Simulation summary

According to PBE0-D3(BJ)//ωB97X-D3(BJ), the homogeneous gas-phase addition reaction Ir(acac)(1,5-COD) + SiH$_2$Cl$_2$ → IrH(SiHCl$_2$)(acac)(1,5-COD) (acac: acetylacetonate, cod: 1,5-cyclooctadiene) (remark: the same calculation in ωB97M-V missed its lab check on transition metals' reaction enthalpies) has an enthalpy of reaction at 298 K of -75.2 kJ/mol.
According to r2SCAN, the oxygen vacancy with an added fluorine atom near the interface of monoclinic HfO$_2$(001) deposited on amorphous SiO$_2$ (0.2 Å into the monoclinic HfO2 from interface 1) (remark: one site in one model; shallow levels aren't counted; the defect moves or rebonds away from this site; includes a wider rearrangement of the stack; its depth differs with its charge) has a q$_{stable}$ at E$_F$ = E$_{VBM}$ of monoclinic HfO$_2$ of 1 e and a lowest-energy charge state with E$_F$ at the CBM of monoclinic HfO$_2$ of -1 e.
At the PBEsol level, the band of the Si-N stretch of NH2 bonded to Si (mixed with the motion of the slab's own bonds; 4 modes per cell) at the reacting site before the step N-H* + HfCl4 → N-HfCl3* + HCl on NH$_2$/NH-terminated β-Si$_3$N$_4$(0001) (6.0 NH$_2$ nm⁻², 6.0 NH nm⁻²) (1.5 nm² cell) (remark: not checked against measurements; rough, from few k-points) shows an infrared band strength per cell, summed over the two in-plane axes of 400 km/mol.
According to DD-PBE0 on HSE06 geometries, a S–Fe defect pair (S$_\text{N}$–Fe$_\text{Ga}$) in wurtzite gallium mononitride (charge 0, spin 2, about Cs symmetry, nucleus: Ga with 4 N at 1.90 to 1.97 Å, 3.27 Å from the atom with the most spin, mean of 2 alike) (remark: the isotropic part lacks core polarization) has an isotropic hf interaction constant a of ⁶⁹Ga of 9.70 MHz and a b(⁶⁹Ga) (axial hf term, A∥ = a + 2b) of 0.73 MHz.